Simulation summary

crystal & symmetry & case & functional & remark & surface energy [J/m2] \\
\hline
orthorhombic PtIrZr$_2$Si$_2$(0 1 0) slab & Pmn2$_1$ & 13.1-Å-thick slab & HSEsol & doubtful: it includes the strain energy of another functional's geometry & 2.72 \\